Sr4Ni3As (Pmm2, #25), at the lattice parameters of Sr4Ni3P by vdW-DF2 -> computed band gap 0.00 eV
C4HN5 (P2_1/c, #14) by r²SCAN+D3(BJ) -> computed band gap 4.23 eV
ReSn3S6Se2 (Pm, #6) by HSE06 -> computed band gap 0.00 eV
In3Ga5P7Sb (Pm) by r²SCAN -> computed band gap 0.00 eV
Cd2SSe (R-3m), +3% shear strain between [1-100] and [11-20] by SOGGA -> computed band gap 0.00 eV
Be2Hg3SSe4 (R3m) by HSE12s -> computed band gap 0.79 eV
Zn2In2GaGe (P1, #1) by HSE06 -> computed band gap 0.00 eV
MnPt4CoNi3 (Imm2) by HSE06 -> computed band gap 0.00 eV
ilmenite-type LiNbO3 (R-3), +2.25% uniaxial strain along [1-100], other dimensions held by HSE06 -> computed band gap 5.52 eV; vs experimental value: unstrained LiNbO3 (R3c): optical gap = 3.8 eV (optical absorption)
LaFeO3 (lanthanum iron oxide) (Imma, #74), biaxial ε_∥ = +0.8%, (001) plane by HSE06 (remark: doubtful) -> computed band gap 1.84 eV
In2Ga3P4Sb (Cm, #8) by r²SCAN0 -> computed band gap 2.31 eV
C12H4N4S3 (Pna21) by r²SCAN+D3(BJ) -> computed band gap 1.41 eV
YAlCl6 (C2, #5) by PBEsol0 -> computed band gap 6.65 eV
PdTaF6 (Fm-3m, #225) by r²SCAN+rVV10 -> computed band gap 0.00 eV
CaZnO2 (Pmmn, #59), biaxial ε_∥ = +2.4%, (001) plane by mBJ -> computed band gap 4.28 eV
SrCaAsN (Cmcm, #63), at the lattice parameters of SrCaAuN by HISS+SOC -> computed band gap 0.00 eV
NaPbCoH6 (F-43m, #216) by r²SCAN -> computed band gap 1.69 eV
C4Cl3CoO4Si (R3, #146) by TASK -> computed band gap 4.56 eV
MnFeSn (Pnma, #62), biaxial ε_∥ = -2.4%, (001) plane by r²SCAN -> computed band gap 0.00 eV
double perovskite Sr2AlTaO6 (Fm-3m), +1% uniaxial strain along [110] by HSE06 -> computed band gap 4.75 eV
LaFe2AlO6 (P4/mmm, #123) by PBEsol -> computed band gap 0.00 eV
PtS2F2 (C2/m, #12), at p = 3 GPa by optB88-vdW -> computed band gap 0.00 eV
AuCu3-type YPd3, at the lattice parameters of NpPd3 by r²SCAN -> computed band gap 0.00 eV; vs experimental value: unstrained YPd3 (Pm-3m): band gap = 0 eV (a metal, no gap)
Ba5Hf4O13 (I4/mmm) by LAK -> computed band gap 4.26 eV